[r²SCAN] W2BiO6 (No. 123): root-mean-square Fermi velocity = 5.37 10⁵ m/s
[r²SCAN] BiNaP2Se6 (No. 4): energy of formation = -0.44 eV/atom
[r²SCAN] PbPd5Si (No. 123): net moment = 0.00 μB/atom
[GGA-PBEsol] RhSc2H3 (No. 71): density = 5.24 g/cm³, states at Fermi level = 0.33 per eV per atom